[DFT-HSE06] interstitial N near the interface of amorphous SiO2 on amorphous InGaZnO4, 1.8 Å into the amorphous InGaZnO4 from interface 2, bonded to 1 Ga + 2 O at charge +3, bonded to 1 In + 1 O + 1 Si + 1 Zn at charge -1 (remark: one site in one model; not converged with the cell's size; this method missed its lab check; includes rebonding): charge transition level above the a-InGaZnO4 VBM for +3 → +2, at the fixed geometry of the initial charge state = 2.97 eV, relaxation energy after the vertical transition from charge +3 to +2 = 1.78 eV, charge transition level above the a-InGaZnO4 VBM for +2 → +3, at the fixed geometry of the initial charge state = 0.24 eV, relaxation energy after the vertical transition from charge +2 to +3 = 0.96 eV, mass-weighted structural difference between the equilibrium geometries in charge states +3 and +2 = 6.8 amu^½ Å